Calculated properties

formula, space group, case, method, remark, result
the reaction MoO2(acac)2* → MoO2(CH3C(O)CC(CH3)O)(acac)* + H* on Mo(110) precovered with 4.6 O per nm², -, "1.75 nm² cell, acac: acetylacetonate", harmonic transition-state theory on rev-vdW-DF2, "this method missed its lab check on clean surfaces' barriers; may be too fast, as any rise to the separated fragments isn't counted", "200 °C forward rate constant, log10(k/s⁻¹) 7.9; 300 °C forward rate constant, log10(k/s⁻¹) 8.8; 400 °C forward rate constant, log10(k/s⁻¹) 9.5; log10 γ (reaction probability per gas-phase collision with the surface, no blocking by the layer, 300 °C) 0.0"
Ni2Al3, P-3m1, "F interstitial, most stable site, F next to 2 Al, host Ni displaced off the lattice sites, F taken from HF with release of H2", PBEsol on rescaled r²SCAN geometries, not checked against measurements, dissolution energy neglecting zero-point vibrations 0.41 eV; E_sol incl. r2SCAN ZPE 0.35 eV
otherwise clean InAs(001)-β2(2×4), -, "reaction CH3* + H* → CH4(g) (recombinative desorption) at a threefold atom at the trench's edge and the dimer atom that it bears (In-CH3 and As-H), 2.96 nm² cell", HSE06-D3(BJ)//r²SCAN+rVV10, not checked against measurements, "energy change of reaction, final state = separated products -0.24 eV; energy change of reaction up to the adsorbed products -0.50 eV; E_des (product) 0.26 eV"
amorphous In-Ga-Zn oxide (In:Ga:Zn = 3:2:1), -, "In atom (bonded to 5 O; to 6 O without the defect; 3.79 Å from the defect) at an O vacancy holding one H (charge -1; as H on metal; the missing O was bonded to 4 In; nearest metals In at 1.9 Å, In at 2.1 Å, In at 2.4 Å, In at 2.9 Å and Ga at 3.5 Å)", r2SCAN, "such values missed their lab check, which had only other elements; a learned potential made the glass; it may ionize in a larger cell; metals trap two of the electrons, and in HSE06 such forms are almost never as stable as charge +1", ¹¹⁵In C_Q 304 MHz; η (EFG) 0.21
shorted capacitor of monoclinic (P21/c) Hf0.5Zr0.5O2 (001) between Ta-ended TaN(111) electrodes, -, "8 cation planes thick, ordered alloy, clamped to the polar phase's lattice, twofold axis a along the polar phase's long axis, rock-salt TaN strained to fit the film, abrupt single-domain model", PBEsol on r²SCAN+rVV10 geometries, not checked against measurements; a band edge may be pinned at the Fermi level, magnitude of the normal component of the electric field within the film 0.0 MV/cm
a shorted capacitor of polar (Pca21) Hf0.5Zr0.5O2 (111) between Pt(111) electrodes, -, "6 cation planes thick, ordered alloy, fcc Pt strained to fit the film, abrupt single-domain model, polarization counted from cubic fluorite, with Y in place of all the outermost cations and 1/2 O removed for each outermost cation at its top interface, polarized away from the top interface, planes counted from the interface that the polarization points away from", r²SCAN+rVV10, not checked against measurements, DOS at the Fermi level in cation layer 1 0.039 per eV per cation; DOS at the Fermi level in cation layer 2 0.0012 per eV per cation; DOS at the Fermi level in cation layer 3 5.9e-05 per eV per cation; DOS at the Fermi level in cation layer 4 0.00011 per eV per cation; DOS at the Fermi level in cation layer 5 0.0021 per eV per cation; DOS at the Fermi level in cation layer 6 0.031 per eV per cation
w-AlN, -, "defect pair of Zr incorporated on the Al sublattice and B incorporated on the Al sublattice, charge 0, spin 1/2, about C1 symmetry, nucleus: B with 4 N at 1.59 to 1.72 Å, part of the defect, 3.15 Å from the atom with the most spin", DD-PBE0 on HSE06 geometries, -, isotropic component of the boron-11 hyperfine interaction 32.6 MHz; b(¹¹B) (A∥ = a + 2b) 1.92 MHz; CQ(¹¹B) 0.55 MHz; atomic spin population (Voronoi partitioning) 0.019 electrons
GaAlAs2 (P-4m2) with S on 1.56% of the As sites (3.4×10²⁰ cm⁻³), -, "ordered alloy, periodic array of neutral dopants, at the undoped r2SCAN lattice, no spin-orbit coupling", TASK on r²SCAN geometries, not checked against measurements, "change in energy on doping of the lowest level arising from the conduction band edge splitting -0.117 eV; spectral weight (split conduction band edge, lowest level) 39 %; energy shift on doping of the second-lowest component of the split conduction band minimum -0.030 eV; spectral weight of the second-lowest CBM-derived level 48 %; energy change from undoped to doped crystal for the third-lowest sublevel of the conduction band minimum 0.114 eV; spectral weight of the third-lowest split conduction-band-edge level 8 %"
rutile GeO2, P4_2/mnm, "Cu incorporated on the Ge sublattice, charge -2, spin 1/2, about C2h symmetry, nucleus: O with 2 Ge at 1.82 to 1.83 Å and 1 Cu at 1.95 Å, 1.95 Å from the atom with the most spin, mean of 2 alike", DD-PBE0 on HSE06 geometries, -, ¹⁷O isotropic hyperfine coupling constant -54.9 MHz; ¹⁷O dipolar hyperfine coupling T (A∥ = a_iso + 2T) -10.6 MHz; quadrupolar coupling constant χ of oxygen-17 7.39 MHz; atomic spin population (Voronoi partitioning) 0.057 electrons
single F atom inserted into amorphous Ru70Ta30, -, averaged over cells, r²SCAN on a learned potential's geometries, "a learned potential made the glass; too high, as those sites weren't relaxed in DFT", median site energy of the other sites relative to the most stable site 2.17 eV
bare β-Si3N4(0001), -, "surface Si atom (bonded to 3 N, and to O of the adsorbate; 0.3 Å below the adsorbate-free surface's top heavy atom; Si-N 1.70 to 1.76 Å, Si-adsorbate O 1.77 Å) beside intact adsorbed CO2, coverage 0.67 per nm²", HSE06 ΔSCF on r²SCAN+rVV10 geometries, "its lab check passed, but had no case like this; the surface is metastable, as it has a lower form", "Si 2p3/2 BE (vs. E_vac of the adsorbate-free surface, one-point calibration to experiment) 108.73 eV; XPS chemical shift of Si 2p3/2 from the substrate component 1.92 eV"
zinc-blende GaAs, F-43m, "F on As's site, net spin 1 μB at charge +1 and 0 μB at charge 0", DD-r²SCAN + one-dimensional multiphonon theory with HSE06 coupling, "one charge is never the lowest (negative U); it has rearranged away from the named sites; one vibration describes it poorly; other routes probably dominate; such values missed their lab check badly, and real capture can be far faster", "electron capture cross-section σn at 300 K via direct multiphonon emission, defect charge q = +1 before capture 8.5e-15 cm²"